tetragonal Na2SnBrI3 (I4mm, tetragonal) | r²SCANh | calculated smallest valence-to-conduction band gap at the same k-point 1.632 eV
orthorhombic bismuth antimonate (Cmc2_1, orthorhombic) | HSE | calculated smallest valence-to-conduction band gap at the same k-point 4.247 eV
γ-copper monobromide (F-43m, cubic) | PBE0 | calculated smallest valence-to-conduction band gap at the same k-point 2.111 eV; vs measured: band gap = 2.98 eV (zincblende)
rhombohedral CdSc4Sb4Se (R3m, rhombohedral) | HSE | calculated smallest valence-to-conduction band gap at the same k-point 1.919 eV